Compound & Symmetry & Case & Functional & Remark & log10 of the vacancy-to-host-atom ratio at which half of the chlorine is trapped at 100 °C & log10 of the vacancy-to-host-atom ratio at which half of the chlorine is trapped at 400 °C & log10 of the vacancy-to-host-atom ratio at which half of the chlorine is trapped at 800 °C \\
\hline
Ti2AlC & P63/mmc & Cl trapped at a vacancy of Ti & RPBE on rescaled r2SCAN geometries & not checked against measurements; the lone vacancy reconstructs, with one Al atom moved from its own site to a site of Ti & -47.6 & -26.8 & -17.2 \\
cubic cobalt monosilicide & P2$_1$3 & Cl at a vacancy trap on the Co sublattice & RPBE on rescaled r2SCAN geometries & not checked against measurements; the small cell strains the interstitial, raising its energy & -47.8 & -26.9 & -17.2 \\
hexagonal niobium diboride & P6/mmm & Cl at a vacancy trap on the B sublattice & r2SCAN+rVV10 on rescaled r2SCAN geometries & not checked against measurements; the real crystal is probably full of vacancies, unlike this ideal one; the small cell strains the interstitial, raising its energy & -46.7 & -26.3 & -16.8 \\
hexagonal vanadium aluminium carbide & P6$_3$/mmc & Cl at a vacancy trap on the C sublattice & RPBE on rescaled r2SCAN geometries & not checked against measurements & -24.2 & -13.6 & -8.6 \\